First-principles data

Compound, System, Theory, Remark, Bulk modulus (Voigt–Reuss–Hill average) [GPa], "Isotropic aggregate shear modulus, (GV + GR)/2 [GPa]"
"Hf0.5Zr0.5O2:Ga,Ta (6.25 and 6.25 cat%, respectively) in the monoclinic P21/c phase", "zero pressure, one Hf14Zr14Ga2Ta2O64 SQS", r2SCAN+rVV10, not checked against measurements, 189, 91
tetragonal (P42/nmc) HfO2 with Zr on 75% of the cation sites, "stress-free, one quasi-random Zr24Hf8O64 cell", r2SCAN+rVV10, not checked against measurements, 199, 77
monoclinic (P21/c) ZrO2 with La on 6.25% of the cation sites and V on 6.25% of the cation sites, "stress-free, one quasi-random Zr28La2V2O64 cell", r2SCAN+rVV10, not checked against measurements, 188, 71
polar orthorhombic (space group No. 29) ZrO2 with Si on 6.25% of cation sites and uncompensated V_O on 1.56% of the O sublattice, "zero pressure, one Zr30Si2O63 SQS", r²SCAN, not checked against measurements, 186, 83
monoclinic (P21/c) HfO2 with Gd on 6.25% of the cation sites and Ta on 6.25% of the cation sites, "stress-free, one quasi-random Hf28Gd2Ta2O64 cell", r2SCAN+rVV10, not checked against measurements, 178, 99
orthorhombic Pca2_1 Hf0.5Zr0.5O2 with Gd and Sc on 6.25% and 6.25% of the cation sites and compensating V_O on 3.12% of the O sites, "zero pressure, one Hf14Zr14Gd2Sc2O62 SQS", r2SCAN+rVV10, not checked against measurements; the polar phase is strongly distorted, 206, 88
polar orthorhombic (Pca21) Hf0.5Zr0.5O2 with S on 3.12% of the anion sites, "zero pressure, one Hf16Zr16O62S2 SQS", r²SCAN, not checked against measurements, 205, 104
"Hf0.5Zr0.5O2:Sc,W (6.25 and 3.12 cat%, respectively) in the monoclinic P21/c phase", "zero pressure, one Zr15Hf14Sc2WO64 SQS", r2SCAN+rVV10, not checked against measurements, 175, 96
"polar orthorhombic (space group No. 29) HfO2 with Y on 6.25% of cation sites, compensating V_O on 1.56% and uncompensated V_O on 3.12% of O sites", "zero pressure, one Hf30Y2O61 SQS", r²SCAN, not checked against measurements; an electronic state is unsure, 207, 106
"La/Nb co-substituted Pca2₁ HfO2 (La on 3.12% of cation sites, Nb on 3.12% of cation sites)", "zero pressure, one Hf30LaNbO64 SQS", r²SCAN, not checked against measurements, 210, 112
tetragonal (P42/nmc) ZrO2 with S on 6.25% of the anion sites, "Zr32O60S4 supercell, zero stress", r2SCAN+rVV10, "not checked against measurements; the tetragonal cell is distorted, and is tetragonal only on average", 177, 58
"Gd/Nb co-substituted Pca2₁ ZrO2 (Gd on 12.5% of cation sites, Nb on 12.5% of cation sites)", "zero pressure, one Zr24Gd4Nb4O64 SQS", HSE06, "not checked against measurements; the polar phase is strongly distorted; uncertain, as one strain is very soft", 140, 63
polar orthorhombic (Pca21) HfO2 with Ga on 12.5% of the cation sites and Ta on 12.5% of the cation sites, "stress-free, one quasi-random Hf24Ga4Ta4O64 cell", r2SCAN+rVV10, "not checked against measurements; uncertain, as one strain is very soft", 175, 99
"Y/Nb co-substituted Pca2₁ ZrO2 (Y on 12.5% of cation sites, Nb on 12.5% of cation sites)", "zero pressure, one Zr24Y4Nb4O64 SQS", HSE06, not checked against measurements, 151, 91
"vacancy-compensated N-doped HfO2 (monoclinic, P21/c) with 9.38% N on anion sites and 4.69% vacancies on O sites", "Hf32O55N6 supercell, zero stress", r2SCAN+rVV10, not checked against measurements, 222, 100
orthorhombic Pca2_1 Hf0.5Zr0.5O2 with Al and Ce on 12.5% and 6.25% of the cation sites and compensating V_O on 3.12% of the O sites, "zero pressure, one Hf13Zr13Al4Ce2O62 SQS", HSE06, "not checked against measurements; the polar phase is strongly distorted; uncertain, as one strain is very soft", 143, 71
"HfO2, tetragonal, S.G. P42/nmc, 18.8% of cation sites occupied by Ge", "zero pressure, one Hf26Ge6O64 SQS", r2SCAN+rVV10, "not checked against measurements; the tetragonal cell is distorted, and is tetragonal only on average", 176, 63
polar orthorhombic (Pca21) Hf0.5Zr0.5O2 with Yb on 12.5% of the cation sites and compensating vacancies on 3.12% of the O sites, "zero pressure, one Hf14Zr14Yb4O62 SQS", HSE06, not checked against measurements, 202, 91
polar orthorhombic (Pca21) Hf0.5Zr0.5O2 with Ga on 3.12% of the cation sites and Ta on 3.12% of the cation sites, "stress-free, one quasi-random Hf15Zr15GaTaO64 cell", r2SCAN+rVV10, not checked against measurements, 210, 111
"Sc/Ta co-substituted Pca2₁ ZrO2 (Sc on 3.12% of cation sites, Ta on 3.12% of cation sites)", "zero pressure, one Zr30ScTaO64 SQS", r2SCAN+rVV10, not checked against measurements, 210, 109
"vacancy-compensated N-doped ZrO2 (monoclinic, P21/c) with 3.12% N on anion sites and 1.56% vacancies on O sites", "Zr32O61N2 supercell, zero stress", r2SCAN+rVV10, not checked against measurements, 190, 93
polar orthorhombic (Pca21) Hf0.5Zr0.5O2 with Ti on 12.5% of the cation sites, "zero pressure, one Hf14Zr14Ti4O64 SQS", PBEsol, "not checked against measurements; uncertain, as one strain is very soft", 174, 100
"Hf0.5Zr0.5O2:Y,Ta (6.25 and 6.25 cat%, respectively) in the monoclinic P21/c phase", "zero pressure, one Hf14Zr14Y2Ta2O64 SQS", r2SCAN+rVV10, not checked against measurements, 173, 95
"orthorhombic (oIII, Pca2_1) HfO2 with 1.56% of its oxygen sites left vacant without charge compensation", "Hf32O63 supercell, zero stress", LDA, not checked against measurements, 234, 119
polar orthorhombic (Pca21) HfO2 with Zr on 25% of the cation sites, "stress-free, one quasi-random Hf24Zr8O64 cell", r²SCAN, not checked against measurements, 219, 116
"Y/W co-substituted Pca2₁ Hf0.5Zr0.5O2 (Y on 12.5% of cation sites, W on 6.25% of cation sites)", "zero pressure, one Hf13Zr13Y4W2O64 SQS", r2SCAN+rVV10, not checked against measurements, 191, 100
polar orthorhombic (Pca21) Hf0.5Zr0.5O2 with Ti on 6.25% of the cation sites, "zero pressure, one Hf15Zr15Ti2O64 SQS", HSE06, not checked against measurements, 179, 104
tetragonal (P42/nmc) Hf0.5Zr0.5O2 with Al on 12.5% of the cation sites and F on 6.25% of the anion sites, "stress-free, one quasi-random Hf14Zr14Al4O60F4 cell", r2SCAN+rVV10, "not checked against measurements; the tetragonal cell is distorted, and is tetragonal only on average", 177, 56
polar orthorhombic (Pca21) ZrO2 with Ca on 9.38% of the cation sites and compensating vacancies on 4.69% of the O sites, "zero pressure, one Zr29Ca3O61 SQS", LDA, "not checked against measurements; the polar phase is strongly distorted; uncertain, as one strain is very soft", 206, 85
"Hf0.5Zr0.5O2 doped with 12.5% Mo (cation-site basis) in the polar orthorhombic Pca2_1 phase, with 6.25% cation vacancies (cation-site basis) as charge compensation", "zero pressure, one Zr14Hf12Mo4O64 SQS", r2SCAN+rVV10, "not checked against measurements; uncertain, as one strain is very soft", 138, 58
"La/Nb co-substituted Pca2₁ ZrO2 (La on 6.25% of cation sites, Nb on 6.25% of cation sites)", "zero pressure, one Zr28La2Nb2O64 SQS", r2SCAN+rVV10, not checked against measurements, 195, 100
"In/Nb co-substituted Pca2₁ HfO2 (In on 12.5% of cation sites, Nb on 12.5% of cation sites)", "zero pressure, one Hf24In4Nb4O64 SQS", HSE06, not checked against measurements, 174, 102